formula & space group & system & method & DOS near E$_F$ (about ±0.4 eV) [states/eV per atom] & spin polarization around the Fermi energy [%] & total spin magnetic moment of the cell [μB] & largest local magnetic moment (spin contribution) [μB] \\
\hline
CoPt$_3$Ni$_4$ & Cm & Ga substitutional on Pt (Ga$_{Pt}$) (site 3 of 3), 1 out of 12 & hybrid DFT (HSE06) & 0.297 & -26.63 & 26.53 & 2.312 \\